Relaxed structures from a DFT study of these cases:
- bis(tert-butylimido)bis(dimethylamido)molybdenum adsorbed on Si(100)-(2×1), with one H on each dimer atom
- the reaction Mo(NtBu)2(NMe2)2 → MoC12H30N4(H)* (in which the surface's Si-H bond parts, with what it took from the surface in brackets; Mo(NtBu)2(NMe2)2 = bis(tert-butylimido)bis(dimethylamido)molybdenum) on Si(100)-(2×1), with one H on each dimer atom
- the reaction Si-H* + Mo(NtBu)2(NMe2)2 → Si-Mo(NtBu)2(NMe2)* + HNMe2 (Mo(NtBu)2(NMe2)2 = bis(tert-butylimido)bis(dimethylamido)molybdenum) on Si(100)-(2×1), with one H on each dimer atom
- the reaction Si-H* + Mo(NtBu)2(NMe2)2 → Si-NMe2* + MoH(NtBu)2(NMe2) (Mo(NtBu)2(NMe2)2 = bis(tert-butylimido)bis(dimethylamido)molybdenum) on Si(100)-(2×1), with one H on each dimer atom
- the reaction Si-H* + Mo(NtBu)2(NMe2)2 → Si-(Mo(NtBu)2(NMe2)2·H)* (Mo(NtBu)2(NMe2)2 = bis(tert-butylimido)bis(dimethylamido)molybdenum) on Si(100)-(2×1), with one H on each dimer atom

They can include metastable forms and reference structures, such as a clean host or a free molecule. Learned potentials proposed many of the starting structures, and made any amorphous part.

A slab (C12H78MoN4Si112), relaxed in r2SCAN+rVV10 with the first 64 atoms held:
207
Lattice="15.3747 0 0 0 15.3747 0 0 0 32.5" pbc="T T F"
H 1.14 0 6.006
H 2.704 0 6.006
H 4.983 0 6.006
H 6.548 0 6.006
H 8.827 0 6.006
H 10.392 0 6.006
H 12.67 0 6.006
H 14.235 0 6.006
H 1.136 3.844 6
H 2.707 3.844 6
H 4.98 3.844 6
H 6.551 3.844 6
H 8.824 3.844 6
H 10.394 3.844 6
H 12.668 3.844 6
H 14.238 3.844 6
H 1.14 7.687 6.006
H 2.704 7.687 6.006
H 4.983 7.687 6.006
H 6.548 7.687 6.006
H 8.827 7.687 6.006
H 10.392 7.687 6.006
H 12.67 7.687 6.006
H 14.235 7.687 6.006
H 1.136 11.531 6
H 2.707 11.531 6
H 4.98 11.531 6
H 6.551 11.531 6
H 8.824 11.531 6
H 10.394 11.531 6
H 12.668 11.531 6
H 14.238 11.531 6
Si 0 0 6.928
Si 3.844 0 6.928
Si 7.687 0 6.928
Si 11.531 0 6.928
Si 0 3.844 6.928
Si 3.844 3.844 6.928
Si 7.687 3.844 6.928
Si 11.531 3.844 6.928
Si 0 7.687 6.928
Si 3.844 7.687 6.928
Si 7.687 7.687 6.928
Si 11.531 7.687 6.928
Si 0 11.531 6.928
Si 3.844 11.531 6.928
Si 7.687 11.531 6.928
Si 11.531 11.531 6.928
Si 0 1.922 8.287
Si 3.844 1.922 8.287
Si 7.687 1.922 8.287
Si 11.531 1.922 8.287
Si 0 5.766 8.287
Si 3.844 5.766 8.287
Si 7.687 5.766 8.287
Si 11.531 5.766 8.287
Si 0 9.609 8.287
Si 3.844 9.609 8.287
Si 7.687 9.609 8.287
Si 11.531 9.609 8.287
Si 0 13.453 8.287
Si 3.844 13.453 8.287
Si 7.687 13.453 8.287
Si 11.531 13.453 8.287
Si 1.922 1.957 9.647
Si 5.765 1.955 9.645
Si 9.609 1.955 9.642
Si 13.454 1.955 9.645
Si 1.922 5.731 9.647
Si 5.765 5.733 9.645
Si 9.609 5.734 9.642
Si 13.454 5.733 9.645
Si 1.922 9.641 9.645
Si 5.765 9.642 9.645
Si 9.609 9.642 9.641
Si 13.454 9.642 9.645
Si 1.922 13.423 9.646
Si 5.764 13.42 9.645
Si 9.609 13.416 9.638
Si 13.454 13.42 9.644
Si 1.922 0.003 10.924
Si 5.762 0 10.92
Si 13.456 0 10.919
Si 1.922 7.686 10.922
Si 5.765 7.688 10.919
Si 9.609 7.689 10.915
Si 13.454 7.688 10.919
Si 9.609 15.37 10.907
Si 1.922 3.844 11.095
Si 5.763 3.844 11.088
Si 9.609 3.846 11.082
Si 13.455 3.844 11.087
Si 1.922 11.532 11.084
Si 5.764 11.532 11.086
Si 9.609 11.53 11.08
Si 13.455 11.532 11.086
Si 0 0.005 12.242
Si 3.843 0.005 12.242
Si -0.001 7.685 12.239
Si 3.845 7.685 12.238
Si 7.689 7.689 12.231
Si 11.53 7.689 12.23
Si 7.691 15.369 12.223
Si 11.527 15.369 12.223
Si 3.846 3.843 12.498
Si 7.688 3.845 12.483
Si 11.53 3.845 12.483
Si 15.372 3.843 12.498
Si 0.003 11.533 12.488
Si 3.841 11.533 12.488
Si 7.69 11.53 12.482
Si 11.528 11.53 12.481
Si 3.847 1.814 13.745
Si 7.694 1.808 13.71
Si 11.524 1.808 13.709
Si 15.372 1.814 13.745
Si 3.847 5.875 13.738
Si 7.69 5.877 13.723
Si 11.529 5.877 13.723
Si 15.371 5.875 13.739
Si 0.002 9.502 13.727
Si 3.842 9.502 13.726
Si 7.69 9.503 13.724
Si 11.529 9.503 13.723
Si 0.004 13.563 13.732
Si 3.84 13.563 13.732
Si 7.691 13.559 13.72
Si 11.527 13.558 13.72
Si 5.786 1.191 14.936
Si 9.609 1.203 14.938
Si 13.432 1.19 14.936
Si 5.775 6.497 14.945
Si 9.609 6.485 14.945
Si 13.444 6.498 14.945
Si 1.922 8.894 14.95
Si 5.767 8.902 14.943
Si 9.609 8.893 14.945
Si 13.452 8.902 14.943
Si 5.771 14.162 14.941
Si 9.609 14.17 14.942
Si 13.448 14.161 14.94
Si 1.922 1.213 14.969
Si 1.922 6.483 14.952
Si 1.922 14.177 14.96
H 5.849 1.709 16.331
H 9.609 1.743 16.33
H 13.368 1.706 16.331
H 1.922 5.942 16.343
H 9.61 5.948 16.338
H 5.806 5.988 16.346
H 13.412 5.988 16.346
H 1.924 9.439 16.34
H 5.768 9.434 16.339
H 9.61 9.429 16.339
H 13.45 9.434 16.339
H 5.775 13.632 16.337
H 9.609 13.635 16.337
H 13.443 13.632 16.336
H 1.922 1.761 16.361
H 1.922 13.635 16.352
H 4.031 3.469 16.472
H 15.189 3.459 16.471
H 3.858 4.945 17.438
H 15.337 4.935 17.444
C 4.207 3.915 17.466
C 14.997 3.9 17.464
H 5.295 3.915 17.628
H 13.908 3.889 17.614
H 0.67 7.445 17.843
H 3.935 1.213 17.861
H 15.288 1.197 17.866
H 3.2 7.436 17.888
N 0.291 3.174 18.518
N 3.535 3.185 18.514
C 4.092 1.867 18.732
C 15.116 1.853 18.733
H 5.177 1.927 18.901
H 14.029 1.904 18.891
C 0.659 7.605 18.923
C 3.174 7.598 18.968
H 0.628 8.681 19.111
H 3.204 8.674 19.156
N 1.905 5.573 19.282
H 15.128 7.151 19.331
Mo 1.912 3.822 19.422
H 4.061 7.139 19.407
H 0.2 1.389 19.606
H 3.627 1.397 19.598
C 1.904 6.982 19.57
N 1.923 3.125 21.037
C 1.876 7.213 21.083
H 1.882 8.282 21.31
H 0.977 6.77 21.513
H 2.747 6.751 21.549
H 1.024 1.025 22.411
H 2.794 0.989 22.373
C 1.951 2.986 22.468
H 4.11 3.152 22.561
H 15.183 3.241 22.665
C 1.928 1.49 22.808
H 0.736 4.74 22.825
H 3.255 4.687 22.769
C 3.235 3.624 23.011
C 0.723 3.677 23.069
H 1.948 1.343 23.89
H 3.292 3.509 24.096
H 0.714 3.567 24.156

A slab (C12H78MoN4Si112), relaxed in r2SCAN+rVV10 with the first 64 atoms held:
207
Lattice="15.3747 0 0 0 15.3747 0 0 0 32.5" pbc="T T F"
H 1.14 0 6.006
H 2.704 0 6.006
H 4.983 0 6.006
H 6.548 0 6.006
H 8.827 0 6.006
H 10.392 0 6.006
H 12.67 0 6.006
H 14.235 0 6.006
H 1.136 3.844 6
H 2.707 3.844 6
H 4.98 3.844 6
H 6.551 3.844 6
H 8.824 3.844 6
H 10.394 3.844 6
H 12.668 3.844 6
H 14.238 3.844 6
H 1.14 7.687 6.006
H 2.704 7.687 6.006
H 4.983 7.687 6.006
H 6.548 7.687 6.006
H 8.827 7.687 6.006
H 10.392 7.687 6.006
H 12.67 7.687 6.006
H 14.235 7.687 6.006
H 1.136 11.531 6
H 2.707 11.531 6
H 4.98 11.531 6
H 6.551 11.531 6
H 8.824 11.531 6
H 10.394 11.531 6
H 12.668 11.531 6
H 14.238 11.531 6
Si 0 0 6.928
Si 3.844 0 6.928
Si 7.687 0 6.928
Si 11.531 0 6.928
Si 0 3.844 6.928
Si 3.844 3.844 6.928
Si 7.687 3.844 6.928
Si 11.531 3.844 6.928
Si 0 7.687 6.928
Si 3.844 7.687 6.928
Si 7.687 7.687 6.928
Si 11.531 7.687 6.928
Si 0 11.531 6.928
Si 3.844 11.531 6.928
Si 7.687 11.531 6.928
Si 11.531 11.531 6.928
Si 0 1.922 8.287
Si 3.844 1.922 8.287
Si 7.687 1.922 8.287
Si 11.531 1.922 8.287
Si 0 5.766 8.287
Si 3.844 5.766 8.287
Si 7.687 5.766 8.287
Si 11.531 5.766 8.287
Si 0 9.609 8.287
Si 3.844 9.609 8.287
Si 7.687 9.609 8.287
Si 11.531 9.609 8.287
Si 0 13.453 8.287
Si 3.844 13.453 8.287
Si 7.687 13.453 8.287
Si 11.531 13.453 8.287
Si 1.921 1.955 9.644
Si 5.766 1.954 9.642
Si 9.61 1.956 9.646
Si 13.452 1.957 9.648
Si 1.922 5.733 9.644
Si 5.765 5.732 9.641
Si 9.61 5.732 9.646
Si 13.452 5.731 9.648
Si 1.921 9.641 9.644
Si 5.766 9.646 9.638
Si 9.61 9.641 9.644
Si 13.453 9.637 9.647
Si 1.922 13.419 9.643
Si 5.764 13.421 9.642
Si 9.61 13.422 9.644
Si 13.453 13.421 9.646
Si 1.922 -0.001 10.917
Si 5.762 0 10.915
Si 9.612 0.002 10.921
Si 13.45 0.001 10.922
Si 1.918 7.687 10.919
Si 5.767 7.692 10.904
Si 9.614 7.686 10.921
Si 13.453 7.683 10.927
Si 1.919 3.844 11.087
Si 5.769 3.841 11.081
Si 9.614 3.844 11.091
Si 13.449 3.845 11.096
Si 1.922 11.53 11.085
Si 5.761 11.533 11.08
Si 9.61 11.531 11.083
Si 13.456 11.529 11.084
Si 3.842 0.002 12.235
Si 11.531 0.006 12.244
Si 0.001 7.68 12.245
Si 3.85 7.697 12.218
Si 7.684 7.689 12.222
Si 11.531 7.682 12.248
Si 0.001 15.372 12.232
Si 7.684 15.372 12.228
Si 3.847 3.84 12.478
Si 7.689 3.844 12.486
Si 11.529 3.847 12.508
Si 15.373 3.847 12.494
Si 0.003 11.527 12.488
Si 3.843 11.532 12.486
Si 7.682 11.532 12.475
Si 11.534 11.529 12.482
Si 0.001 1.81 13.724
Si 3.843 1.815 13.729
Si 7.683 1.809 13.72
Si 0 5.871 13.75
Si 3.857 5.879 13.695
Si 7.686 5.881 13.717
Si 0.004 9.497 13.733
Si 3.844 9.5 13.724
Si 7.68 9.504 13.71
Si 11.534 9.505 13.729
Si 0.002 13.559 13.726
Si 3.842 13.563 13.727
Si 7.681 13.556 13.718
Si 11.533 13.556 13.724
Si 11.529 1.814 13.753
Si 11.529 5.877 13.759
Si 1.92 1.207 14.949
Si 5.765 1.203 14.945
Si 9.594 1.177 14.942
Si 13.463 1.193 14.95
Si 1.951 6.475 14.928
Si 5.764 6.485 14.935
Si 9.591 6.507 14.949
Si 1.928 8.883 14.949
Si 5.767 8.892 14.94
Si 9.599 8.913 14.932
Si 9.605 14.149 14.936
Si 1.921 14.172 14.948
Si 5.765 14.169 14.945
Si 13.454 14.161 14.947
Si 13.454 6.492 14.976
Si 13.455 8.9 14.954
H 1.915 1.745 16.343
H 5.771 1.738 16.339
H 9.545 1.671 16.347
H 13.502 1.715 16.346
H 2.038 5.919 16.305
H 5.755 5.943 16.327
H 9.531 6.002 16.349
H 1.933 9.41 16.347
H 5.772 9.428 16.334
H 13.459 9.449 16.343
H 9.576 9.47 16.316
H 1.922 13.636 16.342
H 5.768 13.633 16.338
H 9.6 13.617 16.332
H 13.455 13.626 16.341
H 13.445 5.985 16.38
H 15.362 4.548 16.939
H 10.429 3.554 17.01
H 12.205 3.603 16.959
H 0.127 7.032 17.441
C 11.322 3.932 17.513
H 11.298 5.023 17.499
H 11.716 7.798 17.75
C 0.149 4.374 18.016
H 1.229 4.225 18.159
H 15.009 3.455 18.294
H 10.672 1.436 18.527
H 12.437 1.601 18.491
C 0.328 6.73 18.483
H 10.405 8.757 18.464
H 1.419 6.639 18.585
C 11.058 7.895 18.618
H 10.44 6.998 18.681
N 15.042 5.486 18.806
H 13.403 9.277 18.925
C 11.528 1.914 19.008
C 11.388 3.44 18.963
H 15.362 7.53 19.138
H 9.238 3.43 19.269
N 12.55 4.028 19.576
C 10.13 3.873 19.721
H 10.033 4.959 19.698
H 12.102 10.219 19.672
C 12.738 9.339 19.789
C 11.886 8.068 19.894
H 11.584 1.571 20.042
Mo 13.549 5.378 20.093
N 12.767 6.947 20.062
H 13.346 9.464 20.686
H 10.189 3.556 20.764
H 10.288 9.008 21.023
C 10.961 8.153 21.114
H 10.365 7.243 21.198
H 13.876 2.945 21.823
N 14.143 5.018 21.933
H 11.548 8.265 22.026
H 14.448 7.04 22.394
C 14.241 3.698 22.519
H 15.281 3.454 22.778
C 14.557 6.058 22.851
H 0.233 5.932 23.149
H 13.649 3.636 23.444
H 13.951 6.034 23.769

A slab (C12H78MoN4Si112), relaxed in r2SCAN+rVV10 with the first 64 atoms held:
207
Lattice="15.3747 0 0 0 15.3747 0 0 0 32.5" pbc="T T F"
H 1.14 0 6.006
H 2.704 0 6.006
H 4.983 0 6.006
H 6.548 0 6.006
H 8.827 0 6.006
H 10.392 0 6.006
H 12.67 0 6.006
H 14.235 0 6.006
H 1.136 3.844 6
H 2.707 3.844 6
H 4.98 3.844 6
H 6.551 3.844 6
H 8.824 3.844 6
H 10.394 3.844 6
H 12.668 3.844 6
H 14.238 3.844 6
H 1.14 7.687 6.006
H 2.704 7.687 6.006
H 4.983 7.687 6.006
H 6.548 7.687 6.006
H 8.827 7.687 6.006
H 10.392 7.687 6.006
H 12.67 7.687 6.006
H 14.235 7.687 6.006
H 1.136 11.531 6
H 2.707 11.531 6
H 4.98 11.531 6
H 6.551 11.531 6
H 8.824 11.531 6
H 10.394 11.531 6
H 12.668 11.531 6
H 14.238 11.531 6
Si 0 0 6.928
Si 3.844 0 6.928
Si 7.687 0 6.928
Si 11.531 0 6.928
Si 0 3.844 6.928
Si 3.844 3.844 6.928
Si 7.687 3.844 6.928
Si 11.531 3.844 6.928
Si 0 7.687 6.928
Si 3.844 7.687 6.928
Si 7.687 7.687 6.928
Si 11.531 7.687 6.928
Si 0 11.531 6.928
Si 3.844 11.531 6.928
Si 7.687 11.531 6.928
Si 11.531 11.531 6.928
Si 0 1.922 8.287
Si 3.844 1.922 8.287
Si 7.687 1.922 8.287
Si 11.531 1.922 8.287
Si 0 5.766 8.287
Si 3.844 5.766 8.287
Si 7.687 5.766 8.287
Si 11.531 5.766 8.287
Si 0 9.609 8.287
Si 3.844 9.609 8.287
Si 7.687 9.609 8.287
Si 11.531 9.609 8.287
Si 0 13.453 8.287
Si 3.844 13.453 8.287
Si 7.687 13.453 8.287
Si 11.531 13.453 8.287
Si 1.923 1.957 9.647
Si 5.765 1.957 9.647
Si 9.609 1.956 9.644
Si 13.453 1.956 9.645
Si 1.923 5.732 9.647
Si 5.764 5.732 9.647
Si 9.609 5.731 9.644
Si 13.452 5.731 9.643
Si 1.921 9.64 9.644
Si 5.766 9.641 9.644
Si 9.609 9.64 9.643
Si 13.453 9.641 9.643
Si 1.923 13.423 9.644
Si 5.765 13.423 9.644
Si 9.611 13.419 9.641
Si 13.452 13.42 9.642
Si 1.925 0.003 10.921
Si 5.764 0.002 10.921
Si 9.613 -0.001 10.914
Si 13.452 0 10.916
Si 1.922 7.687 10.921
Si 5.764 7.687 10.92
Si 9.608 7.685 10.917
Si 13.451 7.685 10.916
Si 1.926 3.845 11.094
Si 5.762 3.845 11.094
Si 9.606 3.844 11.089
Si 13.454 3.844 11.088
Si 1.92 11.531 11.081
Si 5.767 11.532 11.081
Si 9.614 11.53 11.079
Si 13.45 11.531 11.08
Si 3.844 0.009 12.244
Si 11.532 0 12.234
Si 3.844 7.69 12.239
Si 7.687 7.681 12.234
Si 11.529 7.688 12.232
Si 15.371 7.682 12.233
Si 7.692 15.37 12.227
Si 15.373 15.373 12.23
Si 0.002 3.846 12.492
Si 3.845 3.846 12.508
Si 7.684 3.846 12.494
Si 11.53 3.843 12.488
Si 3.843 11.533 12.477
Si 7.693 11.53 12.475
Si 11.532 11.53 12.486
Si 15.37 11.532 12.478
Si -0.001 1.809 13.723
Si 7.692 1.806 13.719
Si 11.532 1.812 13.73
Si 0.001 5.876 13.738
Si 3.846 5.885 13.743
Si 7.679 5.877 13.742
Si 11.527 5.876 13.724
Si 3.844 9.511 13.725
Si 7.694 9.502 13.712
Si 11.532 9.5 13.728
Si 15.367 9.502 13.713
Si 3.843 13.557 13.72
Si 7.694 13.554 13.717
Si 11.532 13.561 13.726
Si 15.372 13.558 13.721
Si 3.847 1.813 13.757
Si 1.91 1.187 14.949
Si 5.785 1.175 14.944
Si 9.609 1.201 14.945
Si 13.455 1.204 14.948
Si 9.609 6.485 14.949
Si 13.446 6.483 14.946
Si 1.913 8.916 14.935
Si 5.774 8.914 14.935
Si 9.608 8.894 14.944
Si 13.454 8.891 14.947
Si 5.771 14.148 14.934
Si 1.92 14.156 14.94
Si 9.61 14.167 14.944
Si 13.454 14.169 14.946
Si 1.922 6.508 14.953
Si 5.762 6.508 14.967
H 4.369 3.826 16.23
H 5.84 1.667 16.349
H 9.602 1.737 16.34
H 13.46 1.739 16.342
H 13.426 5.944 16.337
H 9.615 5.953 16.345
H 9.602 9.433 16.337
H 13.459 9.428 16.341
H 1.882 9.481 16.315
H 5.803 9.472 16.32
H 1.919 13.62 16.334
H 5.774 13.613 16.329
H 9.607 13.63 16.338
H 13.455 13.632 16.339
H 1.859 1.693 16.35
H 1.927 5.998 16.355
H 5.744 6.013 16.375
H 2.812 3.942 17.082
C 3.852 3.644 17.189
H 0.319 4.447 17.228
H 3.889 2.558 17.365
H 6.445 4.082 17.551
H 4.113 8.611 17.657
H 0.089 6.872 17.919
H 2.599 7.728 17.924
H 14.308 3.999 18.235
C 0.017 4.14 18.231
N 4.483 4.367 18.263
C 3.407 8.26 18.425
H 0.495 3.185 18.46
C 5.854 3.948 18.469
H 5.909 2.884 18.745
H 14.061 6.47 18.926
C 15.151 6.549 18.915
H 2.983 9.151 18.911
N 1.848 5.359 19.216
H 6.324 4.532 19.261
C 0.419 5.2 19.266
N 4.06 7.401 19.387
H 5.875 8.467 19.491
Mo 3.559 5.511 19.579
H 0.081 7.309 19.635
C 5.075 8.097 20.148
H 14.266 4.648 20.703
C 15.352 4.757 20.662
H 4.647 8.969 20.665
H 0.435 3.801 20.918
H 5.516 7.436 20.891
N 4.095 5.012 21.176
H 0.283 5.495 21.406
H 4.738 2.48 21.715
H 6.126 3.531 22.033
H 2.403 3.249 22.32
C 5.145 3.224 22.401
C 4.205 4.433 22.486
C 2.831 3.992 22.994
H 2.152 4.844 23.039
H 5.78 5.806 23.071
H 5.269 2.764 23.384
C 4.797 5.492 23.425
H 4.147 6.367 23.466
H 2.912 3.554 23.992
H 4.904 5.087 24.434

A slab (C12H78MoN4Si112), relaxed in r2SCAN+rVV10 with the first 64 atoms held:
207
Lattice="15.3747 0 0 0 15.3747 0 0 0 32.5" pbc="T T F"
H 1.14 0 6.006
H 2.704 0 6.006
H 4.983 0 6.006
H 6.548 0 6.006
H 8.827 0 6.006
H 10.392 0 6.006
H 12.67 0 6.006
H 14.235 0 6.006
H 1.136 3.844 6
H 2.707 3.844 6
H 4.98 3.844 6
H 6.551 3.844 6
H 8.824 3.844 6
H 10.394 3.844 6
H 12.668 3.844 6
H 14.238 3.844 6
H 1.14 7.687 6.006
H 2.704 7.687 6.006
H 4.983 7.687 6.006
H 6.548 7.687 6.006
H 8.827 7.687 6.006
H 10.392 7.687 6.006
H 12.67 7.687 6.006
H 14.235 7.687 6.006
H 1.136 11.531 6
H 2.707 11.531 6
H 4.98 11.531 6
H 6.551 11.531 6
H 8.824 11.531 6
H 10.394 11.531 6
H 12.668 11.531 6
H 14.238 11.531 6
Si 0 0 6.928
Si 3.844 0 6.928
Si 7.687 0 6.928
Si 11.531 0 6.928
Si 0 3.844 6.928
Si 3.844 3.844 6.928
Si 7.687 3.844 6.928
Si 11.531 3.844 6.928
Si 0 7.687 6.928
Si 3.844 7.687 6.928
Si 7.687 7.687 6.928
Si 11.531 7.687 6.928
Si 0 11.531 6.928
Si 3.844 11.531 6.928
Si 7.687 11.531 6.928
Si 11.531 11.531 6.928
Si 0 1.922 8.287
Si 3.844 1.922 8.287
Si 7.687 1.922 8.287
Si 11.531 1.922 8.287
Si 0 5.766 8.287
Si 3.844 5.766 8.287
Si 7.687 5.766 8.287
Si 11.531 5.766 8.287
Si 0 9.609 8.287
Si 3.844 9.609 8.287
Si 7.687 9.609 8.287
Si 11.531 9.609 8.287
Si 0 13.453 8.287
Si 3.844 13.453 8.287
Si 7.687 13.453 8.287
Si 11.531 13.453 8.287
Si 1.924 1.957 9.648
Si 5.765 1.955 9.648
Si 9.607 1.955 9.647
Si 13.453 1.958 9.639
Si 1.923 5.73 9.646
Si 5.765 5.729 9.649
Si 9.607 5.729 9.647
Si 13.453 5.734 9.642
Si 1.921 9.641 9.641
Si 5.766 9.642 9.645
Si 9.608 9.641 9.644
Si 13.453 9.638 9.642
Si 1.924 13.43 9.646
Si 5.764 13.424 9.646
Si 9.61 13.421 9.641
Si 13.453 13.415 9.637
Si 1.938 0.008 10.931
Si 5.762 0.002 10.925
Si 1.92 7.687 10.917
Si 5.765 7.686 10.919
Si 9.607 7.685 10.919
Si 13.451 7.686 10.919
Si 9.61 15.373 10.918
Si 13.454 15.372 10.898
Si 1.931 3.844 11.096
Si 5.763 3.841 11.099
Si 9.602 3.843 11.095
Si 13.454 3.848 11.081
Si 1.915 11.533 11.074
Si 5.765 11.533 11.083
Si 9.61 11.533 11.08
Si 13.451 11.526 11.077
Si -0.001 7.686 12.234
Si 3.841 7.689 12.234
Si 7.686 7.686 12.237
Si 11.529 7.686 12.236
Si 7.686 15.362 12.236
Si 11.541 15.373 12.217
Si 15.37 15.371 12.215
Si 3.857 0.015 12.267
Si 0 3.844 12.483
Si 3.848 3.832 12.515
Si 7.68 3.831 12.509
Si 11.534 3.844 12.482
Si 3.833 11.537 12.469
Si 7.691 11.541 12.482
Si 11.533 11.529 12.478
Si 15.37 11.528 12.476
Si 7.699 1.782 13.739
Si 11.542 1.809 13.707
Si 15.369 1.805 13.706
Si -0.001 5.873 13.729
Si 3.845 5.882 13.737
Si 7.679 5.879 13.743
Si 11.529 5.872 13.729
Si 3.831 9.515 13.71
Si 7.694 9.513 13.714
Si 11.53 9.502 13.725
Si 15.371 9.502 13.723
Si 3.838 13.549 13.725
Si 7.682 13.56 13.74
Si 11.531 13.56 13.707
Si 15.362 13.56 13.707
Si 3.886 1.813 13.797
Si 1.903 1.187 14.928
Si 9.64 1.193 14.944
Si 13.455 1.201 14.933
Si 1.919 6.491 14.948
Si 5.759 6.55 14.947
Si 13.451 6.485 14.947
Si 1.92 8.9 14.943
Si 5.761 8.944 14.923
Si 9.607 8.898 14.946
Si 13.451 8.893 14.945
Si 1.906 14.154 14.927
Si 9.621 14.168 14.935
Si 13.447 14.168 14.933
Si 5.827 1.146 15.044
Si 9.608 6.488 14.951
Si 5.748 14.119 14.977
H 6.121 3.879 15.654
H 7.632 3.123 16.235
H 1.805 1.698 16.328
H 13.45 1.739 16.328
H 9.698 1.762 16.323
H 1.918 5.961 16.346
H 9.609 5.956 16.348
H 13.452 5.952 16.343
H 1.923 9.439 16.336
H 9.604 9.437 16.339
H 13.452 9.429 16.339
H 5.76 9.477 16.319
H 5.743 13.493 16.328
H 1.877 13.609 16.316
H 9.665 13.597 16.306
H 13.448 13.628 16.326
H 7.561 0.299 16.388
H 5.746 6.095 16.369
C 6.58 3.296 16.461
N 5.865 2.017 16.644
H 3.995 3.041 16.588
C 4.542 2.323 17.213
H 3.957 1.411 17.305
H 6.523 3.874 17.382
Mo 7.119 0.597 18.12
H 8.93 12.675 18.096
H 4.679 2.753 18.207
H 3.74 13.468 18.172
H 10.541 14.518 18.224
H 2.979 15.063 18.215
H 8.772 4.457 18.544
H 7.227 12.988 18.465
N 8.478 14.66 18.652
N 5.651 15.206 18.726
C 8.247 13.233 18.75
C 3.419 14.276 18.831
H 10.011 0.69 18.909
N 7.72 2.034 18.945
C 9.858 14.988 18.945
H 9.993 3.387 19.241
H 6.389 4.397 19.402
C 9.086 3.954 19.46
H 2.642 13.894 19.498
C 4.609 14.809 19.637
H 8.424 12.887 19.779
H 3.794 1.433 19.898
H 5.417 12.814 19.947
H 10.134 14.617 19.944
C 7.98 3.017 19.963
H 9.322 4.713 20.21
C 6.712 3.823 20.272
C 4.174 0.615 20.511
C 5.159 13.693 20.538
H 5.902 3.156 20.569
H 9.339 1.711 21.043
H 5.022 0.981 21.092
H 6.902 4.526 21.086
H 6.054 14.037 21.058
H 3.384 0.308 21.201
C 8.439 2.295 21.237
H 4.408 13.405 21.277
H 7.658 1.615 21.584
H 8.656 3.017 22.028
